Calculated properties

amorphous SiO2 with 4.1 OH per nm², reaction O-H* + Hf(NMe2)4 → O-Hf(NMe2)3* + HNMe2 (Hf(NMe2)4 = tetrakis(dimethylamido)hafnium) at a full inhibitor layer of tris(dimethylamino)(methyl)silane (bound by SiMe(NMe2)3 + H* → SiC5H15N2* + C2H7N; 1.4 per nm²), 1.45 nm² cell, gas at 10 Pa by transition-state theory on ωB97M-V//r²SCAN+rVV10 (remark: not checked against measurements; one patch of a glass that a learned potential made; the slab has a lower form; with estimated vibrations) -> Arrhenius activation energy of the surface reaction starting from the adsorbed state at 250 °C 0.52 eV, decadic logarithm of the rate coefficient in s⁻¹ for reaction out of the adsorbed state at 250 °C 4.6, log10 kr (reverse reaction, kr in s⁻¹) at 250 °C 4.1, decadic logarithm of the reaction probability per incident molecule at 250 °C -5.6
a-Al2O3 (7.2 OH/nm²), reaction O-H* + PH2(tBu) → O-PH(tBu)* + H2 (PH2(tBu) = (tert-butyl)phosphine), 1.11 nm² cell, gas at 10 Pa by transition-state theory on r²SCAN+rVV10 (remark: this method missed its lab check on sticking probabilities; a lower path may exist; one patch of a glass that a learned potential made; the slab has a lower form; with estimated vibrations) -> Arrhenius activation energy of the surface reaction starting from the adsorbed state at 250 °C 2.38 eV, log10 of the pre-exponential factor for the reaction from the adsorbed state in s⁻¹ at 250 °C 11.6, decadic logarithm of the rate coefficient in s⁻¹ for reaction out of the adsorbed state at 250 °C -11.3, log10 kr (reverse reaction, kr in s⁻¹) at 250 °C -7.0, decadic logarithm of the reaction probability per incident molecule at 250 °C -20.6